Simulation summary

Formula; Symmetry; Case; Functional; Remark; Result
Ta₂AlC; P6₃/mmc; diffusion of interstitial N, in the fastest direction, within the (001) plane; PBEsol + harmonic transition-state theory on rescaled r²SCAN geometries and vibrations; "not checked against measurements; one saddle of the network is mostly a move of host atoms, with an assumed prefactor"; "log₁₀[D(100 °C)/(m² s⁻¹)] -41.1; log₁₀[D(400 °C)/(m² s⁻¹)] -25.4; log₁₀[D(800 °C)/(m² s⁻¹)] -18.1; activation energy for diffusion from the Arrhenius slope at 400 °C 2.61 eV; log₁₀ of the diffusivity prefactor in m²/s at 400 °C -5.8"
uncovered (110) face of molybdenum; -; "Br atom (bonded to 3 Mo of the surface; one of 3 alike) of reacted SiBr4 (split into BrSi (on Mo) and 3 × Br (on Mo)), coverage 0.89 per nm²"; r²SCAN on r²SCAN+rVV10 geometries; other products may be lower; "ground-state QTAIM charge of Br -0.55 e; q_Bader(Br) with the core hole (hole charge included) -0.06 e; increase in the adsorbate's Bader electron population with the core hole (an overestimate of the charge transfer) 0.57"
α-Al₂O₃; R3̄c; substitutional Zn on the Al site complexed with substitutional Y on the Al site, in its lowest form at each charge; HSEsol; "its two charges lie on unlike sites or axes; not checked against measurements"; "trap level E_t − E_v (0/-) 1.28 eV; pressure coefficient of ε(0/-1) − E_V 10 meV/GPa; shift per unit pressure of the (0/-1) trap depth measured from the conduction band edge, E_C − E_T 39 meV/GPa"
hydroxylated α-cristobalite SiO₂(101) (single silanols, 4.9 OH/nm²); -; "band of the Si-O stretch of OH bonded to Si (mixed with the motion of the slab's own bonds; 2 modes per cell) at the reacting site before the step O-HfBr3* + NH3 → O-HfBr2(NH2)* + HBr (earlier: HfBr4 binds at O-H and loses Br as HBr), 1.6 nm² cell"; r²SCAN+rVV10; such values missed their lab check in r2SCAN+rVV10; "intensity-weighted average harmonic wavenumber 979 1/cm; harmonic vibrational frequency upon H-to-D isotopic substitution 955 1/cm"
gas-phase ligand exchange Ti(N(CH3)2)2Cl2 + BH3 → TiH(N(CH3)2)Cl2 + BH2N(CH3)2; -; -; ωB97X-D3(BJ); -; "change in entropy from reactants to products at 298 K and 1 bar 18.4 J/(mol K); zero-point vibrational energy contribution to the heat of reaction 8.4 kJ/mol"
perovskite-type CaTiO₃ in which neodymium replaces 1 of the calcium atoms and aluminum replaces 1 of the titanium atoms in 8 formula units; -; one quasi-random cell, stress-free; DFT-PBEsol; "not checked against measurements; the perovskite cell's tilts and polarity may come from its cation order"; energy measured from the phase-separated perovskites 0.875 CaTiO₃ + 0.125 NdAlO₃ 19.8 meV per formula unit
the aqueous cleavage of the Hf-N bond of Hf(OH)3-NHHf(OH)3 (a cluster model of the oxidised surface of a nitride of Hf) by acid hydrolysis with H3O⁺; -; 3 further explicit waters, etchant at 1 mol/L, hydrolysis; ωB97M-V/SMD//B3LYP-D4; "this method missed its lab check; includes the metal's uptake of water; the metal may hold too few waters; forms with a further bridge, which can be much lower, were left out"; ΔE_elec of the reactant complex vs. separated reactants -280.9 kJ/mol
amorphous multicomponent oxide with In, Ga and Zn cations in a mole ratio of 2:1:3; -; "O atom (bonded to 1 In and 3 Zn; to 1 In and 2 Zn without the defect; 2.76 Å from the defect) at an O vacancy holding one H (charge +1; as H on metal; the missing O was bonded to 1 In, 1 Ga and 2 Zn; nearest metals Zn at 1.8 Å, Zn at 1.9 Å, In at 2.2 Å, Ga at 2.3 Å and Zn at 3.4 Å)"; LAK on r²SCAN geometries; "such values missed their lab check; a learned potential made the glass"; ¹⁷O QCC (C_Q) 3.62 MHz
amorphous indium gallium zinc oxide (In:Ga:Zn = 4:1:1 in atomic ratio) with interstitial hydrogen; -; 174-atom sample no. 7; HSE06 (relaxed in HSE06); "a learned potential made the glass; the activation energy is too high, to judge by measurements; corrected for the glass's own relaxation"; percolation barrier for migration, referenced to the deepest site, charge +1 0.94 eV
diamond-cubic Ge; Fd-3m; Hg on Ge's site, at the measured lattice, charge 0, spin 1, about C3v symmetry, nucleus: Ge with 4 Ge at 2.43 to 2.46 Å, 3.99 Å from the atom with the most spin, mean of 3 alike; PBEsol on HSE06 geometries; "the ground state is unsure; probably depends on the cell's size; sensitive to the k-mesh; the isotropic part lacks core polarization"; "isotropic component of the germanium-73 hyperfine tensor -0.90 MHz; ⁷³Ge dipolar hyperfine constant T (A∥ = a_iso + 2T) -0.40 MHz"
h-BN; -; B on the N site complexed with substitutional Al on the B site, at the measured lattice, charge -1, spin 1/2, about Cs symmetry, nucleus: N with 3 B at 1.46 to 1.59 Å and 1 Al at 2.05 Å, 2.86 Å from the atom with the most spin; r²SCAN on HSE06 geometries; -; "C_Q(¹⁴N) -0.49 MHz; integrated spin magnetization in the atom's Voronoi volume 0.004 electrons"
baddeleyite-type HfO₂; -; substitutional Si on the Hf site complexed with substitutional Al on the Hf site, charge 0, spin 1/2, about C1 symmetry, nucleus: Hf with 7 O at 2.05 to 2.20 Å, 2.2 Å from the atom with the most spin; PBEsol on HSE06 geometries; "a lower, rearranged state exists; the isotropic part lacks core polarization"; "A_iso(¹⁷⁷Hf) -14.3 MHz; dipolar ¹⁷⁷Hf hyperfine coupling constant T (A∥ = a_iso + 2T) -0.69 MHz"